Computed values

compound & symmetry & theory & result \\
\hline
Pd3AuAs8 & R-3 & r2SCAN & unscreened Drude plasma energy 3.31 eV; lowest unscreened intraband plasma energy over electric-field directions 3.21 eV; lowest plasmon frequency 19.17 eV; solar absorptance α$_s$ (opaque) 43 %; daylight transmittance of a 10 nm film 14 %; bandwidth of hyperbolic dispersion 0.00 eV \\
Sr-Co-Sn compound SrCo$_2$Sn$_8$ & Cccm, orthorhombic & r2SCAN & ⟨q$_{Bader}$⟩(Sr) 1.41 e; ⟨q$_{Bader}$⟩(Co) -0.51 e; ⟨q$_{Bader}$⟩(Sn) -0.05 e \\
Cs$_2$Pa$_2$S$_5$ (cesium protactinium sulfide) & Cmce, orthorhombic & HSE06 & magnitude of the largest Pa magnetic moment within atomic spheres 0.86 μ_B \\
Ba-In-Bi compound BaIn$_4$Bi$_2$ & P4$_2$/mnm, tetragonal & r²SCAN+rVV10 & theoretical E$_g$ 0.00 eV \\
NiMn$_2$Te$_2$ (nickel manganese telluride) & Ibam, orthorhombic & r²SCAN+rVV10 shifted to the HSE06 gap & long-wavelength index of refraction 3.85; high-frequency dielectric constant 14.8; real refractive index (589 nm) 4.41; zero-frequency electronic birefringence Δn(0) 0.174; birefringence value (Δn) at λ = 589 nm 0.436; direct optical absorption onset E$_{onset}$ at 1 μm⁻¹ 1.18 eV \\
Ti-Rh-Ga compound TiRh$_5$Ga$_2$ & I4/mmm, tetragonal & r2SCAN & lightness in the CIE L*a*b* color space 83; a* value 1; yellowness (b*) -3; metric chroma C*$_{ab}$ 3 \\
Ti5GeSb3 & P63/mcm & r2SCAN & N(E$_F$) 0.60 per eV per atom \\
rubidium metaborate (RbBO$_2$) & R-3c, rhombohedral & r2SCAN & stiffness coefficient c$_{11}$ 69.2 GPa; stiffness coefficient c$_{12}$ 34.0 GPa; stiffness coefficient c$_{13}$ 23.5 GPa; stiffness coefficient c$_{33}$ 29.5 GPa; stiffness coefficient c$_{44}$ 9.8 GPa; stiffness coefficient c$_{14}$ -1.8 GPa \\
Sr2Bi2O2S3 & C2/m & HSE06 & theoretical E$_g$ 2.08 eV \\
MgNi4Ag & F-43m & r2SCAN & orbital-resolved DOS at E$_F$ for Ni 3d (eV⁻¹ per Ni atom) 0.75; orbital-resolved DOS at E$_F$ for Ag 4d (eV⁻¹ per Ag atom) 0.044 \\
Rb$_3$MoH$_7$ (rubidium molybdenum hydride) & Fmm2, orthorhombic & HSE06 & theoretical lowest direct bandgap 3.24 eV \\
CaPd2Sn2 & P4/nmm & r2SCAN & Pd–Sn nearest-neighbor distance 2.61 angstrom; Ca–Sn nearest-neighbor distance 3.44 angstrom \\
Cs$_2$PaIBr$_5$ & I4mm, tetragonal & r²SCAN+rVV10 & magnetic moment per atom 0.00 μ_B/atom \\
Ca$_2$Cu(AsO$_4$)$_2$·2H$_2$O & P2$_1$/c, monoclinic & r2SCAN & stiffness coefficient c$_{11}$ 122 GPa; stiffness coefficient c$_{12}$ 50.2 GPa; stiffness coefficient c$_{13}$ 50.2 GPa; stiffness coefficient c$_{22}$ 152 GPa; stiffness coefficient c$_{23}$ 41.0 GPa; stiffness coefficient c$_{33}$ 137 GPa \\
V-W-Mo compound VW$_4$Mo$_4$ & Fmmm, orthorhombic & r2SCAN & ρλ figure of merit along the worst transport axis 9.39 ×10⁻¹⁶ Ω m² \\
Ti$_2$NbFe$_5$B$_2$ (titanium niobium iron boride) & P4/mbm, tetragonal & r2SCAN & B 2p PDOS per atom integrated over occupied states 2.7; occupied B 2p band center relative to the Fermi level -3.99 eV \\